With r²SCAN, averaged at 300 K, we obtain for Li2ZnGeO4 in Pmn21 a direction-averaged hole mass of 4.58 m₀.

With r²SCAN+rVV10, we obtain for SiOSe in No. 14 an atomic volume of 21 A^3/atom.

Calculations on chromium diphosphide in No. 58 with r²SCAN+rVV10 yield a ΔH_f of -0.4 eV per atom.

With optB86b-vdW, we obtain for Pt₂Ga₃ in No. 164 a magnetic moment per atom of 0.0 μB per atom.

Calculations on HfTaB₂P in No. 156 with r²SCAN yield a ΔH_f of -1.0 eV per atom.

With anisotropic Eliashberg theory in r²SCAN, we obtain for Pd2CuH2 in I4/mmm a superconducting transition temperature from anisotropic Eliashberg theory with the r2SCAN functional of 6.6 K.

Calculations on Zr₃Nb₂Ge₃B in No. 2 with r²SCAN yield a ΔH_f of -0.8 eV per atom.

Calculations on ThOsTe3 in Cmcm with r²SCAN yield an atomic volume of 26 A^3/atom.